{"compound": "AgInAlSe4", "space_group": "I-4", "method": "HSE06", "sizes of the largest moments within atomic spheres (Se) [μB]": 0.13, "sizes of the largest moments within atomic spheres (Ag) [μB]": 0.12}
{"compound": "Sr2NiCmO6", "space_group": "Fm-3m", "method": "HSE06", "theoretical gap of one spin [eV]": 5.19}
{"compound": "LaAu5", "space_group": "F-43m", "method": "r²SCAN", "bulk modulus [GPa]": 121}
{"compound": "Pa7Te", "space_group": "Fm-3m", "method": "r²SCAN", "reflectance (450 nm) [%]": 69, "reflectance (550 nm) [%]": 70, "reflectance (633 nm) [%]": 71, "reflectance (650 nm) [%]": 71}
{"compound": "RaYb2Mn2O7", "space_group": "I4/mmm", "method": "HSE06", "sizes of the largest moments within atomic spheres (Mn) [μB]": 3.48, "sizes of the largest moments within atomic spheres (Yb) [μB]": 0.98}
{"compound": "Fe2Pd9In", "space_group": "P4/mmm", "method": "r²SCAN", "electrons per atom (filled shells, In 5p)": 2.0, "band centre from the Fermi level (filled shells, In 5p) [eV]": -3.73}
{"compound": "CaMg3Cu8", "space_group": "R3m", "method": "r²SCAN", "reflectance (450 nm) [%]": 57, "reflectance (550 nm) [%]": 72, "reflectance (633 nm) [%]": 76, "reflectance (650 nm) [%]": 78}
{"compound": "Y2AuGa3", "space_group": "Cm", "method": "r²SCAN", "nearest neighbours (Ga–Ga) [Å]": 2.55, "nearest neighbours (Au–Ga) [Å]": 2.58, "nearest neighbours (Y–Ga) [Å]": 3.05, "nearest neighbours (Y–Au) [Å]": 3.08}
{"compound": "BaCu2Te2", "space_group": "Pnma", "method": "r²SCAN+rVV10", "elastic constant (C11) [GPa]": 73.3, "elastic constant (C12) [GPa]": 37.8, "elastic constant (C13) [GPa]": 41.7, "elastic constant (C22) [GPa]": 97.4, "elastic constant (C23) [GPa]": 34.8, "elastic constant (C33) [GPa]": 101}
{"compound": "Ti2Fe3Ge2", "space_group": "R3m", "method": "r²SCAN", "reflectance (450 nm) [%]": 51, "reflectance (550 nm) [%]": 51, "reflectance (633 nm) [%]": 51, "reflectance (650 nm) [%]": 50}
{"compound": "C6H10N20O6", "space_group": "P-1", "method": "r²SCAN+rVV10 shifted to the HSE06 gap", "theoretical onset above band gap [eV]": 0.24, "onset of direct absorption at 10 per μm [eV]": 3.25, "direct absorption at 589 nm [per μm]": 0.00, "efficiency of an ideal solar cell 0.5 μm thick by direct absorption [%]": 4.6}
{"compound": "C17H15BrO4", "space_group": "Pc", "method": "r²SCAN+rVV10", "mean Bader charge (C) [e]": 0.22, "mean Bader charge (H) [e]": 0.06, "mean Bader charge (O) [e]": -1.17, "mean Bader charge (Br) [e]": -0.05}
{"compound": "Fr2KCeF6", "space_group": "Fm-3m", "method": "r²SCAN+U", "field gradient Vzz (Fr) [×10²¹ V/m²]": 0.00, "field gradient Vzz (K) [×10²¹ V/m²]": 0.00, "field gradient Vzz (Ce) [×10²¹ V/m²]": 0.00, "field gradient Vzz (F) [×10²¹ V/m²]": -0.71, "field gradient's asymmetry (F)": 0.00}
{"compound": "ordered VTe1.5Se0.5", "space_group": "Pm", "method": "HSE06", "theoretical band gap [eV]": 0.0}
{"compound": "Mg4ZnO4(OH)2", "space_group": "P-3m1", "method": "r²SCAN + SOC", "r2SCAN gap with the coupling [eV]": 4.10}
{"compound": "BaBi7Ti6O24", "space_group": "P1", "method": "r²SCAN", "electron density of states mass [m_e]": 1.9, "effective density of conduction states at 300 K [per cm³]": 6.6e+19, "distance to the next conduction band of its spin [eV]": 2.44, "distance to the conduction bottom of the other spin [eV]": 2.44, "hole mass [m_e]": 4.4, "hole density of states mass [m_e]": 2.3}
{"compound": "AuTeCl8", "space_group": "P-1", "method": "r²SCAN+rVV10", "energy above hull [meV/atom]": 5, "cohesive energy [eV/atom]": 2.29, "density [g/cm³]": 3.63, "formation energy with spin-orbit coupling [eV/atom]": -0.614}
{"compound": "Ti5Ga2Sn", "space_group": "I4/mcm", "system": "tin-119 Mössbauer spectra", "method": "r²SCAN", "isomer shift against CaSnO3 or SnO2 (Sn) [mm/s]": 1.63, "quadrupole splitting (Sn) [mm/s]": -0.23, "field gradient Vzz (Sn) [×10²¹ V/m²]": 2.82, "field gradient's asymmetry (Sn)": 0.00}
{"compound": "Mg2AsN3", "space_group": "Cmc21", "method": "r²SCAN", "bulk over shear modulus": 1.83, "longitudinal sound speed [km/s]": 7.99, "transverse sound speed [km/s]": 4.50, "mean sound speed [km/s]": 5.00, "Debye temperature [K]": 651, "minimum lattice thermal conductivity [W/(m K)]": 1.8}
{"compound": "Ca3GaN3", "space_group": "P21/c", "method": "r²SCAN", "distance to the next valence band [eV]": 0.00}
{"compound": "Pd5Ag2Au2", "space_group": "P-1", "method": "r²SCAN", "electrons per atom (filled shells, Pd 4d)": 9.4, "band centre from the Fermi level (filled shells, Pd 4d) [eV]": -1.99, "electrons per atom (filled shells, Ag 4d)": 9.8, "band centre from the Fermi level (filled shells, Ag 4d) [eV]": -4.13, "electrons per atom (filled shells, Au 5d)": 9.7, "band centre from the Fermi level (filled shells, Au 5d) [eV]": -3.91}
{"compound": "CsK2V3F12", "space_group": "P-1", "method": "r²SCAN+U", "electron density of states mass [m_e]": 19, "effective density of conduction states at 300 K [per cm³]": 2.1e+21, "distance to the next conduction band of its spin [eV]": 0.01, "distance to the conduction bottom of the other spin [eV]": 1.23, "hole mass [m_e]": 43, "hole density of states mass [m_e]": 14}
{"compound": "Ti4MnBe3", "space_group": "P4/mmm", "method": "r²SCAN", "mean Bader charge (Ti) [e]": 1.04, "mean Bader charge (Mn) [e]": -1.45, "mean Bader charge (Be) [e]": -0.90}
{"compound": "K2NiI4", "space_group": "P-1", "method": "r²SCAN+U+rVV10", "magnetic moment [μB/atom]": 0.0}